compound  space group  system  theory  density of states within about 0.2 eV of the Fermi energy [states/eV per atom]  E(ε) − E(0) [meV per atom]  uniaxial stress (+ tensile, − compressive) [GPa]
Mn6O  P-31m  +1.5% uniaxial strain along [0001]  r²SCAN  1.063  2.186  4.562